First-principles data

At the ωB97M-V//r²SCAN+rVV10 level, the reaction Hf* + 4 F* + Sn(acac)2(g) → Hf vacancy + HfF3(acac)(g) + SnF(acac)(g) at a top Hf atom (originally bonded to already come out onto the surface, 6.3 Å from its site, and has 6 F) on fluorinated m-HfO$_2$(-111) with 18.3 F/nm² (in a rebuilt form of the surface, 1.31 nm² cell) (remark: r2SCAN+rVV10 missed its lab check on which materials etch; the surface has many rebuilt forms, and lower ones may exist; the surface is metastable, as it has a lower form) shows an overall energy of reaction per atom etched of 2.42 eV.
At the r²SCAN+rVV10 level, the reaction Zr* + 4 F* + 4 SiBr4(g) → Zr vacancy + ZrBr4(g) + 4 SiFBr3(g) at a top Zr atom (originally bonded to 6 F) on β-ZrF$_4$ (100) surface (1.54 nm² cell) (remark: this method missed its lab check on which materials etch) shows an overall energy of reaction per atom etched of 1.95 eV.
According to RPBE//r²SCAN+rVV10, the reaction Mg* + 2 F* + Al(CH3)3(g) → Mg vacancy + MgF(CH3)(g) + AlF(CH3)2(g) at a top Mg atom (originally bonded to 5 F) on (110) facet of MgF$_2$ (1.58 nm² cell) (remark: r2SCAN+rVV10 missed its lab check on which materials etch) has an overall energy of reaction per atom etched of 4.24 eV.
According to ωB97M-V//r²SCAN+rVV10, the reaction In* + 3 F* + 2 SiI4(g) → In vacancy + InFI2(g) + 2 SiFI3(g) at a top In atom (originally bonded to 6 F) on (01-12) facet of InF$_3$ (1.17 nm² cell) (remark: r2SCAN+rVV10 missed its lab check on which materials etch) has an overall energy of reaction per atom etched of 1.72 eV.
According to ωB97M-V//r²SCAN+rVV10, the reaction Zn* + 2 F* + 2 NH3(g) → Zn vacancy + Zn(NH2)2(g) + 2 HF(g) at a top Zn atom (originally bonded to 4 F and 1 O) on fluorinated w-ZnO(10-10) (11.9 F/nm²) (1.34 nm² cell) (remark: r2SCAN+rVV10 missed its lab check on which materials etch; the surface is metastable, as it has a lower form) has an overall energy of reaction per atom etched of 3.73 eV.
At the r²SCAN+rVV10 level, the reaction Ga* + 3 F* + 2 CO(g) → Ga vacancy + GaF3(CO)2(g) at a top Ga atom (originally bonded to 3 F and 2 O) on fluorinated β-Ga2O3(010), with 11.6 F per nm² (1.37 nm² cell) (remark: not checked against measurements; the surface is metastable, as it has a lower form) shows an overall energy of reaction per atom etched of 3.96 eV.
According to RPBE//r²SCAN+rVV10, the reaction Co* + 2 Cl* + NMe3(g) → Co vacancy + CoCl2(NMe3)(g) at a top Co atom (originally bonded to 5 Cl) on CoCl2(10-14) (1.49 nm² cell) (remark: not checked against measurements) has an overall energy of reaction per atom etched of 0.02 eV.
According to RPBE//r²SCAN+rVV10, the etch reaction Cu(s) + HCl(g) + pyridine(g) → CuCl(py)(g) + 0.5 H2(g) (py = pyridine) of Cu(s) [Fm-3m] (remark: only r2SCAN+rVV10 has a lab check's verdict) has an overall energy of reaction per atom etched of -0.18 eV.
At the ωB97M-V//r²SCAN+rVV10 level, the etch reaction GaF3(s) + HI(g) → GaF2I(g) + HF(g) of solid GaF$_3$ [R-3c] (remark: only r2SCAN+rVV10 has a lab check's verdict) shows an overall energy of reaction per atom etched of 2.11 eV.
According to HSE06-D3(BJ)//r²SCAN+rVV10, the reaction Ca* + 2 F* + CH3COOH(g) → Ca vacancy + CaF(CH3COO)(g) + HF(g) at a top Ca atom (originally bonded to 7 F) on (111) facet of CaF$_2$ (1.52 nm² cell) (remark: r2SCAN+rVV10 missed its lab check on which materials etch) has an overall energy of reaction per atom etched of 6.01 eV.
At the RPBE//r²SCAN+rVV10 level, the etch reaction NiCl2(s) + 2 HI(g) → NiI2(g) + 2 HCl(g) of solid NiCl$_2$ [R-3m] (remark: only r2SCAN+rVV10 has a lab check's verdict) shows an overall energy of reaction per atom etched of 0.32 eV.
At the ωB97M-V//r²SCAN+rVV10 level, the reaction Al* + 3 F* + 2 H(Me2amd)(g) → Al vacancy + AlF(Me2amd)2(g) + 2 HF(g) (Me2amd = N,N'-dimethylacetamidinate) at a top Al atom (originally bonded to 5 F) on α-AlF3(11-20) (1.39 nm² cell) (remark: r2SCAN+rVV10 missed its lab check on which materials etch) shows an overall energy of reaction per atom etched of 4.27 eV.
According to r²SCAN+rVV10, the reaction La* + 3 F* + 3 SiCl4(g) → La vacancy + LaCl3(g) + 3 SiFCl3(g) at a top La atom (originally bonded to 9 F) on (0001) facet of LaF$_3$ (1.33 nm² cell) (remark: this method missed its lab check on which materials etch) has an overall energy of reaction per atom etched of 4.83 eV.
At the rev-vdW-DF2//r²SCAN+rVV10 level, the reaction Y* + 3 F* + Sn(acac)2(g) → Y vacancy + YF2(acac)(g) + SnF(acac)(g) at a top Y atom (originally bonded to 3 O and 3 F) on fluorinated bixbyite Y2O3(111), with 3.1 F per nm² (1.94 nm² cell) (remark: r2SCAN+rVV10 missed its lab check on which materials etch) shows an overall energy of reaction per atom etched of 6.86 eV.
At the rev-vdW-DF2//r²SCAN+rVV10 level, the etch reaction MgCl2(s) + 2 N2H4(g) → MgCl2(N2H4)2(g) of solid MgCl$_2$ [R-3m] (remark: only r2SCAN+rVV10 has a lab check's verdict) shows an overall energy of reaction per atom etched of -0.11 eV.
At the r²SCAN+rVV10 level, the reaction Hf* + 4 F* + 2 Hhfac(g) → Hf vacancy + HfF2(hfac)2(g) + 2 HF(g) at a top Hf atom (originally bonded to already come out onto the surface, 6.3 Å from its site, and has 6 F) on fluorinated m-HfO$_2$(-111) with 18.3 F/nm² (in a rebuilt form of the surface, 1.31 nm² cell) (remark: this method missed its lab check on which materials etch; the surface has many rebuilt forms, and lower ones may exist; the surface is metastable, as it has a lower form) shows an overall energy of reaction per atom etched of 2.33 eV.
According to rev-vdW-DF2//r²SCAN+rVV10, the reaction Cu* + I* + CO(g) → Cu vacancy + CuI(CO)(g) at a top Cu atom (originally bonded to 3 I) on CuI(110) (1.52 nm² cell) (remark: not checked against measurements; includes a rearrangement of the surface; the vacancy's form may be peculiar to r2SCAN+rVV10) has an overall energy of reaction per atom etched of 1.27 eV.
At the ωB97M-V//r²SCAN+rVV10 level, the etch reaction ZnF2(s) + HNMe2(g) → ZnF(NMe2)(g) + HF(g) of solid ZnF$_2$ [P42/mnm] (remark: only r2SCAN+rVV10 has a lab check's verdict) shows an overall energy of reaction per atom etched of 3.31 eV.
According to RPBE//r²SCAN+rVV10, the reaction Zr* + 4 F* + 2 Sn(acac)2(g) → Zr vacancy + ZrF2(acac)2(g) + 2 SnF(acac)(g) at a top Zr atom (originally bonded to 6 F) on a-ZrF$_4$ (1.39 nm² cell) (remark: r2SCAN+rVV10 missed its lab check on which materials etch; one site of one small amorphous model) has an overall energy of reaction per atom etched of 0.51 eV.
At the RPBE//r²SCAN+rVV10 level, the etch reaction HfF4(s) + C2H6(g) → HfF3(C2H5)(g) + HF(g) of solid HfF$_4$ [C2/c] (remark: only r2SCAN+rVV10 has a lab check's verdict) shows an overall energy of reaction per atom etched of 2.80 eV.
At the rev-vdW-DF2//r²SCAN+rVV10 level, the reaction Mn* + 2 Cl* + Hacac(g) → Mn vacancy + MnCl(acac)(g) + HCl(g) at a top Mn atom (originally bonded to 5 Cl) on MnCl2(10-14) (1.58 nm² cell) (remark: r2SCAN+rVV10 missed its lab check on which materials etch) shows an overall energy of reaction per atom etched of 2.21 eV.
According to RPBE//r²SCAN+rVV10, the reaction Al* + 3 F* + H(Me2amd)(g) → Al vacancy + AlF2(Me2amd)(g) + HF(g) (Me2amd = N,N'-dimethylacetamidinate) at a top Al atom (originally bonded to 3 F and 3 O) on fluorinated α-Al2O3(0001), with 10.2 F per nm² (in a rebuilt form of the surface, 1.37 nm² cell) (remark: r2SCAN+rVV10 missed its lab check on which materials etch; the starting site has a lower form; the surface has many rebuilt forms, and lower ones may exist) has an overall energy of reaction per atom etched of 2.59 eV.
At the RPBE//r²SCAN+rVV10 level, the reaction Cu* + 2 Cl* + 2 NMe3(g) → Cu vacancy + CuCl2(NMe3)2(g) at a top Cu atom (originally bonded to 4 Cl) on (001) facet of CuCl$_2$ (1.67 nm² cell) (remark: not checked against measurements; a lower magnetic state may exist; its electronic state is in doubt) shows an overall energy of reaction per atom etched of 0.22 eV.
At the RPBE//r²SCAN+rVV10 level, the reaction Sc* + 3 F* + Ga(NMe2)3(g) → Sc vacancy + ScF2(NMe2)(g) + GaF(NMe2)2(g) at a top Sc atom (originally bonded to 5 F) on ScF$_3$(100) at its fivefold site (1.62 nm² cell) (remark: r2SCAN+rVV10 missed its lab check on which materials etch; the vacancy's form may be peculiar to r2SCAN+rVV10) shows an overall energy of reaction per atom etched of 4.95 eV.